α-cristobalite SiO2(101) surface with 4.9 single silanol groups per nm², band of the bend of OH bonded to Si (mixed with the Si-O stretch of OH bonded to Si; motion of the slab's own bonds; the 2nd highest in wavenumber of 3 such; one mode per cell) at the reacting site after the step Hf-O-H* + ZnEt2 → Hf-O-ZnEt* + C2H6 (earlier: HfCl4 binds at O-H and loses Cl as HCl, then H2O replaces the grafted group's Cl with OH, releasing HCl (three times)), cell area 1.6 nm²; PBEsol (remark: not checked against measurements; another conformer than in r2SCAN+rVV10; the product may have lower forms; rough, from few k-points); infrared intensity (per cell, summed over both in-plane directions): 30 km/mol